Simulation summary

optB86b-vdW run on ordered RbTa0.5Nb0.5O3 (I4mm) (remark: doubtful) finished: average electron effective mass = 0.51 mₑ
PBE+D3 run on ordered Mg0.5Zn0.5Cl2 (P2/m) finished: average electron effective mass = 0.47 mₑ
GGA-PBEsol run on AlB2N3 (I-4m2) (remark: doubtful) finished: average electron effective mass = 0.43 mₑ
rev-vdW-DF2 run on ZrSi2N4 (P2_1/m) (remark: doubtful) finished: average electron effective mass = 1.55 mₑ
GGA-PBE run on ordered Cd0.25Zn0.75Se0.125S0.625Te0.25 (Cmm2) finished: average electron effective mass = 0.11 mₑ
optB88-vdW run on ordered PbSn0.5Ge0.5Cl4 (P2/m) finished: average electron effective mass = 0.52 mₑ
r²SCAN+D3(BJ) run on tellurantimony (Sb2Te3) finished: average electron effective mass = 0.11 mₑ
GGA-PBEsol run on ordered GeSe0.5Te0.5 (P2_1/m) finished: average electron effective mass = 0.23 mₑ